BaGaAlTe4 (space group P4/nbm)
functional: DFT (PBEsol)
remark: doubtful
average ε∞: 8.340
isotropically averaged refractive index n(λ → ∞): 2.888

In2Bi2Se5 (space group P-3m1), -4.5% biaxial strain in the (0001) plane, other dimensions held
functional: BEEF-vdW
strain energy per atom: 32.07 meV atom⁻¹
mean in-plane stress (negative in compression): -4.412 GPa

Ba2AuAs (space group R-3m)
functional: DFT (PBEsol)
remark: doubtful
total (electronic + ionic) dielectric constant: 20.9

In3Ga4PAs6 (space group Cm)
functional: GFN1-xTB (tight binding)
V/N: 24.4 Å³ per atom

VIrCo (space group P63/mmc)
functional: HSE06 hybrid DFT
calculated E_gap: 0.00 eV

Co2PdNi2 (space group C2/m)
functional: DFT (PBEsol)
net magnetic moment μ: 1.02 μB per atom

WMo2O8 (space group P-3m1), -3% biaxial strain in the (0001) plane
functional: PBEsol+DMFT
largest lasting magnetic moment of any d shell in the paramagnetic regime: 0.082 μB
largest instantaneous d-electron local moment: 1.592 μB
quasiparticle mass enhancement factor m*/mb: 1.074

Ba4ClF7 (space group Pm)
functional: r2SCAN meta-GGA
remark: without LO-TO splitting
top zone-centre optical mode: 339 cm-1

ZrRuCoSi2 (space group I-4m2)
functional: DFT (PBEsol)
V/N: 14.3 Å³ per atom

CaSbO2Cl (space group P21/m), -1% biaxial strain in the (001) plane
functional: r2SCAN meta-GGA
strain energy per atom: 1.108 meV atom⁻¹
mean in-plane stress (negative in compression): -0.934 GPa

Y2SbO2 (space group I4/mmm), on the lattice of Y2BiO2
functional: MACE-MPA-0 (machine-learned potential)
wavenumber of the lowest-lying optical phonon at the Brillouin zone centre (negative if imaginary): 50.01 cm-1

L12 Ni3Ge (space group Pm-3m)
functional: MS-PBEl
V/N: 11.0 Å³ per atom